crystal & case & theory & remark & result \\
\hline
atomic H adsorbed on Ru(0001) precovered with 3.8 CO per nm² & 1.59 nm² cell & RPBE//rev-vdW-DF2 & the same calculation in rev-vdW-DF2 missed its lab check on clean surfaces & formation energy w.r.t. H2 gas -0.39 eV \\
amorphous SiO2 with 4.1 OH/nm² & tricarbonyl(trimethylenemethane)ruthenium adsorbed on a full inhibitor layer of tris(dimethylamino)(methyl)silane (bound by SiMe(NMe2)3 + H* → SiC5H15N2* + C2H7N; 1.4 per nm²), A = 1.45 nm² per cell & rev-vdW-DF2//r²SCAN+rVV10 & not checked against measurements; one patch of a glass that a learned potential made; the slab has a lower form & E_ads of the molecule (negative = bound) -0.59 eV \\
O at the Σ7 (321)[-111] symmetric tilt grain boundary in fcc Rh & interstitial, 1.23 solute atoms per nm² & PBEsol + Landauer transport & the same calculation in r2SCAN missed its lab check on pure metals' clean boundaries; may not be converged & excess specific resistance relative to the clean boundary -0.030 fΩ m²; area-specific resistance 0.476 fΩ m²; average probability of electron reflection 52.2 %; area-normalised Landauer conductance, G/A 1.096 ×10¹⁵ S/m² \\
low-density amorphous structure of InGaZnO4 at 5.53 grams per cubic centimetre & Ga atom (bonded to 4 O; 3.00 Å from the defect) at an O vacancy holding two H (charge 0; as two H on metals; the missing O was bonded to 2 In and 2 Zn; nearest metals In at 2.0 Å, Zn at 2.2 Å, In at 2.3 Å, Zn at 2.5 Å and Zn at 3.5 Å) & r2SCAN meta-GGA & such values missed their lab check; a learned potential made the glass & C_Q (e²qQ/h) of ⁷¹Ga 15.0 MHz; η (EFG) 0.85 \\
the gas-phase reaction Si(OCH3)3(CH2CH2CH3) + Si(OH)(NH2)3 → Si(NH2)3(OSi(OCH3)2(CH2CH2CH3)) + CH3OH & second reactant: a molecular model of a silanol on nitride; surface modeled: silicon nitride & PW6B95-D3(BJ)//ωB97X-D3(BJ) & not checked against measurements & enthalpy of reaction at 298 K -29.2 kJ mol⁻¹ \\
α-Al2O3 (0001) (hydroxylated, bridging OH: 15.3 nm⁻²) & F atom (in HF, which has no bond to the surface; bonded to H; accepting 2 H bonds from O, donating an H bond to O) of reacted F2 (split into F (on O) and HF (with H from the slab, with no bond to the surface)), adsorbate coverage of 0.73 per nm² & PBEsol ΔSCF on r²SCAN+rVV10 geometries & not checked against measurements; other products may be lower & ΔBE(F 1s) vs. F bonded to F in F2(g) -7.13 eV \\
uncharged aqueous species [Ru(NO3)(OH)(H2O)4] & octahedral, singlet, ligand bound by 1 O; ligand, in any protonation state: nitrate & B3LYP-D4/C-PCM with 12 explicit outer waters & - & Ru–O(ligand) distance (mean) 2.084 angstrom; d_avg(Ru–OH) 2.111 angstrom; mean Ru–O(water) bond distance 2.148 angstrom; number of hydrogen bonds donated to outer-sphere water molecules 8; total number of HBs accepted from the outer solvating waters 6 \\
gas-phase dissociation of the weakly bound complex ZnCl2(OH2)⁻ into ZnCl(OH2) and Cl⁻ & - & ωB97M-V//ωB97X-D3(BJ) & not checked against measurements & 0 K dissociation energy 2.00 eV \\